Crystal & Space group & System & Method & Remark & Result \\
\hline
AuPt2 & #164 & (0001) facet, 20.9 Å thick layer & GGA-PBEsol & - & density of states within about 0.2 eV of the Fermi energy 1.166 states/eV per atom \\
Ag2Br6MnSn & #148 & - & HSE & - & volume 29.3 Å3/atom \\
CoNi2Pt & #123 & neutral nickel-on-platinum antisite defect, supercell size: 32 atoms & r²SCAN+rVV10 & - & density of states within about 0.4 eV of the Fermi energy 0.901 states/eV per atom; spin polarization P close to the Fermi level -70.46 %; net spin magnetization integrated over the cell 32.87 μ_B; highest spin magnetic moment among all atomic sites 2.111 μ_B \\
MnO4Ti & #13 & neutral manganese-on-titanium antisite defect, pure-element reservoirs, 24-atom supercell & HSE & not the ground state; doubtful: it includes the strain energy of another functional's geometry & formation energy E_f 4.88 eV \\
SrCd6Zn4 & P-6m2 & - & HSE & - & computed E_gap 0.00 eV \\
C3GeSi2 & #8 & boron on the silicon site (3-fold site), 1 of 12 replaced & DFT-LDA & doubtful: it includes the strain energy of another functional's geometry & energy of substitution 0.98 eV \\
Al3GaIr2Mn4Pt2Rh4 & #42 & - & N12 & - & computed E_gap 0.00 eV \\
Pt2Ru3 & #139 & neutral ruthenium-on-platinum antisite defect, Pt-rich limit, 25-atom supercell & r²SCAN & - & formation energy E_f -0.06 eV \\